First-principles data

crystal	space group	theory	result
CuGdBaTe3	Cmcm	r2SCAN+rVV10	centroid of the occupied Cu 3d PDOS (E_VBM = 0) -2.13 eV; number of electrons in occupied 5s states per Te atom 1.8; centroid of the occupied Te 5s PDOS (E_VBM = 0) -10.88 eV; number of electrons in occupied 5p states per Te atom 4.9; centroid of the occupied Te 5p PDOS (E_VBM = 0) -2.49 eV
Sn3Ag2Br8	C2/m	r2SCAN+rVV10	centroid of the occupied Br 4p PDOS (E_VBM = 0) -2.60 eV
SnRb2Te3	P-1	r2SCAN+rVV10	centroid of the occupied Te 5s PDOS (E_VBM = 0) -9.95 eV; number of electrons in occupied 5p states per Te atom 4.7; centroid of the occupied Te 5p PDOS (E_VBM = 0) -1.20 eV
MgGa2Se2S2	R-3m	r2SCAN+rVV10	centroid of the occupied S 3p PDOS (E_VBM = 0) -1.97 eV